First-principles data

compound; symmetry; system; functional; remark; direct multiphonon capture cross-section at 300 K (electron capture at charge +1) [cm²]
monoclinic HfO2; P21/c; As on Hf's site, net spin 0 μB at charge +1 and 1 μB at charge 0; HISS + one-dimensional multiphonon theory with HSE06 coupling; "one charge is never the lowest (negative U); from an extrapolated curve; other routes probably dominate; depends on where the coupling is taken; such values missed their lab check badly, and real capture can be far faster"; 8.1e-16